Calculated properties

## NaCoGeO4 (space group P-6)
r2SCAN meta-GGA results
magnetization M: 0.00 Bohr magnetons per atom

## CsSiTe3 (space group Cc)
diffusion Monte Carlo on cohesion (with LDA's fixed nodes, against r2SCAN+rVV10) results
DMC correction to the cohesive energy: -0.05 eV per atom

## LiFeTiO4 (space group Cm)
r2SCAN+U results
ρ: 3.94 g/cm3

## ordered BaHf0.5Ti0.5O3 (space group P4mm)
HSE06 hybrid DFT results
calculated lowest direct bandgap: 4.09 eV

## silicon tetrafluoride (space group I-43m)
r2SCAN+rVV10 results
magnetization M: 0.00 Bohr magnetons per atom

## MoSi2-type Au2Al(1 1 0) surface
r2SCAN meta-GGA results
E_vac − EF: 4.80 eV

## Fe8H3 (space group Pbam)
DFT (PBEsol) results
formation energy per atom: -0.01 eV per atom

## Heusler Ru2MnSi
r2SCAN meta-GGA results
maximum atomic magnetic moment μ_max: 3.29 μB
μ_0M_s: 0.00 T
absolute spin polarisation at the Fermi level: 0.0 %
ferromagnetic stabilization energy relative to the lowest competing magnetic order: -79 meV per magnetic atom